Computed values

HfSiO4 (space group I41/amd), P on Si's site next to a vacancy of O, charge +1 by r2SCAN => net Bader charge of one silicon atom located 3.3 Å from the centre of the defect 3.19 e, net Bader charge of one oxygen atom located 3.4 Å from the centre of the defect -1.48 e, average net Bader charge of 2 oxygen atoms at a distance of 3.6 Å from the defect centre -1.48 e, net Bader charge of one hafnium atom located 3.6 Å from the centre of the defect 2.74 e, net Bader charge of one oxygen atom located 4.0 Å from the centre of the defect -1.47 e, net Bader charge of one silicon atom located 4.6 Å from the centre of the defect 3.18 e
aluminum nitride (AlN), N–Zr defect pair (N$_{\mathrm{i}}$–Zr$_{\mathrm{Al}}$), charge +1, spin 1/2, about C1 symmetry, nucleus: N with 1 N at 1.34 Å, 1 Al at 1.79 Å and 1 Zr at 2.06 Å, part of the defect and with the most spin by DD-PBE0 on HSE06 geometries => isotropic ¹⁴N hfcc 21.2 MHz, nitrogen-14 anisotropic hyperfine parameter (A∥ − a)/2 30.0 MHz, ¹⁴N nuclear quadrupole coupling constant -4.11 MHz, Voronoi spin population of the atom 0.575 electrons
fluorinated monoclinic HfO2(001), with 7.6 bridging F per nm², surface F atom (bonded to 2 Hf, and to Hf of the adsorbate; level with the adsorbate-free surface's top heavy atom) beside intact adsorbed HfCp(NMe2)3, coverage 0.95 per nm² by PBEsol ΔSCF on r²SCAN+rVV10 geometries (remark: its lab check passed, but had no case like this; one of several forms of this termination; the surface is metastable, as it has a lower form) => E$_{B}$(F 1s) (adsorbate-free surface E$_{vac}$ = 0, calibrated to one experimental line) 691.29 eV
initially clean TiN(100) with 22.4 F atoms added per nm², recoil ejection of TiF from the surface, surface-normal impulse toward the vacuum on all of TiF, linked to the slab by 5 Ti–N bonds, its Ti located 1.77 Å below the uppermost atom, 0.71 nm² cell at 0 K by r2SCAN (remark: not checked against measurements) => unrelaxed removal energy of neutral TiF (all atoms fixed) 9.87 eV
BP:Ge (F-43m, [Ge] = 2.7×10²¹ cm⁻³, 6.25% of the P sublattice), neutral dopants in a periodic supercell, undoped r2SCAN lattice parameters, without SOC by r2SCAN (remark: the same calculation in HSE06 missed its lab check) => calculated Δ(E$_{C}$ − E$_{V}$) of the pristine host with the same density p of jellium-compensated holes 0.039 eV, conductivity effective mass of the undoped host with an equal hole concentration in jellium 0.448 mₑ, unscreened plasma energy of the undoped host at the same hole concentration with a jellium background 2.87 eV
clean Mo(110) surface, gain peak (mostly the antisymmetric deformation of CH3 bonded to three Mo) in the infrared difference spectrum (after less before, reacting groups only, field normal to the surface, 20 cm-1 line width) of the step InMe3 → InMe2* + Me*, slab model with a cell area of 1.1 nm² by r²SCAN+rVV10 (remark: not checked against measurements; the product may have lower forms) => IR intensity gained per cell (single-line equivalent at equal height) 2.0 km/mol
clean β-Si$_{3}$N$_{4}$(10$\bar{1}$0) surface, Si atom (in C3H9Si; bonded to 3 C, and to N of the surface) of reacted SiMe3Cl (split into C3H9Si (on N) and Cl (on Si)), at a coverage of 0.76/nm² by PBEsol ΔSCF on r²SCAN+rVV10 geometries (remark: not checked against measurements; other products may be lower) => Si 2p3/2 binding energy minus that of Si bonded to 3 C and one Cl in Si(CH3)3Cl gas -0.94 eV
corundum (aluminum oxide), vacancy–C defect pair (V$_{\mathrm{O}}$–C$_{\mathrm{O}}$), total magnetic moment 0 μB for q = +2 and 1 μB for q = +1, metastable configuration at q = +2 by r2SCAN (remark: a lower electronic state was found; the carrier changes its orbital on the way; one vibration describes it poorly; from an extrapolated curve; such barriers missed their lab check, and real ones can be far lower) => ΔE$_{b}$ for electron capture, q = +2 (classical, from potential energy curves along the configuration coordinate) 0.37 eV
bare (11$\bar{2}$0) face of AlN, neutral Mg atom on Al's site, computational cell spanning 1.07 nm^2 by r²SCAN+rVV10 (remark: this method missed its lab check; a state is metallic, and so sensitive to the k-mesh) => segregation energy from the fifth atomic layer to the third atomic layer, negative if favourable -0.17 eV
MgCl2(10-14), ligand transfer Cl* + SiI(CH3)3 → I* + SiCl(CH3)3, which hands I to a top Mg atom (originally bonded to 5 Cl), 1.56 nm² cell by rev-vdW-DF2//r²SCAN+rVV10 (remark: r2SCAN+rVV10 missed its lab check on barriers; includes a rearrangement after desorption) => max_(i<j) (E$_{j}$ − E$_{i}$) along the reaction path, including desorption 1.13 eV
clean Pd(111) surface, adsorbed product of the step NH3 → NH2* + H* (NH3 dissociates at a bond to H), at a coverage of 0.95/nm² by r²SCAN on r²SCAN+rVV10 geometries (remark: the product may have lower forms) => adsorbate-modified work function 4.84 eV
supported Zn2 cluster on low-cristobalite SiO$_{2}$(101) covered with OSiMe3 at 2.4 groups/nm² and OH at 2.4 groups/nm², most stable flat-lying geometry by r²SCAN+rVV10 (remark: may include a change of the surface itself; an atom lies within the surface; the flat form isn't level) => minimum Zn-Zn interatomic distance in the cluster 2.74 angstrom, d$_{min}$(H_surf) 2.47 angstrom, Bader charge transfer from the cluster to the support (positive when the cluster loses electrons) 0.13 e, sum of the Hirshfeld spin moments of the cluster atoms 0.0 μB, cluster adhesion energy referenced to the unrelaxed gas-phase cluster in its supported shape (positive means bound) 0.42 eV
5-atom manganese nucleus on the clean ZrN(100) surface, energetically best mounded or standing shape by r²SCAN+rVV10 => minimum Mn-Mn interatomic distance in the cluster 2.61 angstrom, d$_{min}$(N_surf) 2.04 angstrom, Bader charge transfer from the cluster to the support (positive when the cluster loses electrons) -0.12 e, sum of the Hirshfeld spin moments of the cluster atoms 13.0 μB, cluster adhesion energy referenced to the unrelaxed gas-phase cluster in its supported shape (positive means bound) 8.51 eV
gallium nitride (GaN), O–Fe defect pair (O$_{\mathrm{N}}$–Fe$_{\mathrm{Ga}}$), energetically preferred configuration in each charge state by DD-r²SCAN (remark: not checked against measurements) => lowest principal value of the defect elastic dipole, q = +1, Fermi energy at the valence-band maximum (expansion positive) -0.9 eV, middle eigenvalue of the elastic dipole tensor, charge state +1, E$_{F}$ at the valence band maximum (positive for lattice expansion) 2.9 eV, maximum eigenvalue of the elastic dipole tensor P$_{ij}$ for q = +1 and E$_{F}$ = E$_{VBM}$ (positive = expansive) 4.0 eV
reaction Rh(CH2CHCHCH2)(Cp)* → Rh(cyclo[CCHCHCHCH])(CH2CHCHCH2)* + H* on Rh(111) by r²SCAN+rVV10//rev-vdW-DF2 (remark: the same calculation in rev-vdW-DF2 missed its lab check; an adsorbate's ring lies on the surface, and has nearly left its metal; the slab's lower magnetic state isn't used) => reaction barrier measured from the adsorbed reactant 0.54 eV
β-gallium(III) oxide (space group No. 12), H–vacancy defect pair (H$_{\mathrm{i}}$–V$_{\mathrm{Ga}}$), 4-fold O-coordinated Ga site, mean distance 1.84 Å, total magnetic moment 1 μB for q = +1 and 2 μB for q = 0, metastable configuration for q = +1 by r2SCAN (remark: may be a broken-symmetry spin state; one charge is never the lowest (negative U); the spin is unsure; such energies were too low in their lab check) => vertical photoluminescence energy for electron capture at charge +1 1.97 eV